NdScSi (I4/mmm), neutral vacant Nd site (Va_Nd), Nd-rich by r2SCAN (remark: ends as Sc on Nd's site beside a vacancy of Sc) => defect formation energy 2.16 eV
LaNi5Sn (P63/mmc), neutral vacant La site (Va_La), La-rich chemical potential, lattice site 2c, frac. coords. [1/3, 2/3, 0.25] by r2SCAN (remark: ends as Ni on La's site, 4.9 Å from a vacancy of Ni) => defect formation energy 3.21 eV
AgIn3P2Se2 (P-4m2), neutral vacant In site (Va_In), Wyck. 2f, frac. coords [0.5, 0.5, 0.26], In-rich regime by r²SCAN+rVV10 (remark: ends as Ag on In's site, 4.3 Å from a vacancy of Ag) => defect formation energy 2.94 eV
Ag2CdSiSe4 (I-42m), neutral vacant Cd site (Va_Cd), Cd-rich by r²SCAN+rVV10 (remark: ends as Ag on Cd's site beside a vacancy of Ag) => defect formation energy 1.86 eV